DFT results

compound  space group  functional  bulk modulus [GPa]
TaNb3S8  C2/m  rVV10  47